We ran optB88-vdW on the (11-20) surface plane of N2 Ti1 W1 in No. 156 (4.6 Å film) and found that its density of states within about 0.2 eV of the Fermi level is 0.424 states/eV per atom.
When As2 F2 O1 Sr2 Ti2 in No. 139 is calculated with DFT (LDA), the density of states within about 0.2 eV of the Fermi level is 0.428 states/eV per atom.